DFT results

tetragonal Al₁₂Ga₃Zn (space group P4/mmm), neutral Ga vacancy defect (Vac_Ga) (site 2 of 2), 32-atom cell, from the pure elements by LDA (remark: doubtful: it includes the strain energy of another functional's geometry) => formation enthalpy 0.45 eV
SrCa2TeO6 (space group R-3), neutral Sr vacancy, 40-atom cell, from the pure elements by PBEsol => formation enthalpy 8.13 eV
Y2ZrZn3 (space group P-3m1), neutral Zr-on-Zn antisite (8-fold site), 36-atom cell, from the pure elements by BEEF-vdW (remark: doubtful: it includes the strain energy of another functional's geometry) => formation enthalpy 1.71 eV
YGa6AlN8 (space group P-42m), neutral Al-on-Ga antisite (site 2 of 3), 32-atom cell, from the pure elements by LAK (remark: doubtful: it includes the strain energy of another functional's geometry) => formation enthalpy -1.72 eV
monoclinic strontium cobalt tungstate, neutral Co vacancy defect (Vac_Co), 40-atom cell, from the pure elements by r2SCAN (remark: doubtful: the cell isn't fully relaxed) => formation enthalpy 3.15 eV
tetragonal Ru₂ScP₂ (space group I4/mmm), neutral Ar interstitial defect (Arᵢ), 25-atom cell, from the pure elements by HSE06 (remark: doubtful: it includes the strain energy of another functional's geometry) => formation enthalpy 9.16 eV
monoclinic La₄SbP₂Se (space group P2/m), neutral Sb on the Se site (Sb_Se), 32-atom cell, from the pure elements by PBEsol => formation enthalpy 1.90 eV
tetragonal AuPt₅Ca₈ (space group I-4), neutral Pt vacancy defect (Vac_Pt) (site 1 of 2), 28-atom cell, from the pure elements by PBEsol => formation enthalpy 1.10 eV
InAl3As3Sb (space group P1), neutral Sb-on-Al antisite (next to 2 As and 2 Sb), 32-atom cell, from the pure elements by HSE06 (remark: doubtful: it includes the strain energy of another functional's geometry) => formation enthalpy 2.61 eV
tetragonal TaBa₂O₄ (space group I4/mmm), neutral Ba vacancy defect (Vac_Ba), 35-atom cell, from the pure elements by MACE-MPA-0 (machine-learned potential) => formation enthalpy -0.11 eV
monoclinic Bi₂MnSr (space group C2), neutral Mn vacancy defect (Vac_Mn) (site 1 of 2), 32-atom cell, from the pure elements by r2SCAN (remark: doubtful: it includes the strain energy of another functional's geometry) => formation enthalpy 0.75 eV
cubic NiScLiSi (space group F-43m), neutral Ni vacancy defect (Vac_Ni), 32-atom cell, from the pure elements by LDA (remark: doubtful: it includes the strain energy of another functional's geometry) => formation enthalpy 2.26 eV